With PET-OMAD-S (machine-learned potential), we obtain for Cd4HgS2Se3 (R3m) a K_0 of 54 GPa.
With PET-OMAD-S (machine-learned potential), we obtain for V5Ag (Cmmm) a K_0 of 173 GPa.
With SevenNet-0+D3(BJ) (machine-learned potential), we obtain for trigonal Al₆N₅As (#157) a K_0 of 168 GPa.
With DFT-HSE06, we obtain for orthorhombic Ga₂Rh₄Ba₂AsP (#38) a K_0 of 70 GPa.
Calculations on tetragonal strontium lanthanum ruthenium germanide SrLaRu₂Ge₂ (#99) with PET-OMAD-S (machine-learned potential) yield a K_0 of 58 GPa.
With DFT-PBEsol, we obtain for hexagonal SrHOBr (#186) a K_0 of 37 GPa.
With DFT-PBEsol, we obtain for monoclinic MgMnSr₂O₂Se₂ (#8) a K_0 of 59 GPa.
With rVV10, we obtain for trigonal Hf₂VS₃Se₃ (#156) a K_0 of 39 GPa.